Task: estimate the HSE06 ΔSCF on r²SCAN geometries result for an O self-interstitial (O<sub>i</sub>) in rocksalt magnesium oxide (charge -2, atom: Mg with 7 O at 1.83 to 2.43 Å, 1.8 Å from the defect) (remark: such values missed their lab check, which had only other elements; the frozen core may make Mg's shifts 10 to 20% too large).
Answer: E<sub>B</sub>(Mg 2p) − E<sub>B</sub>(Mg 2p, perfect crystal) -1.53 eV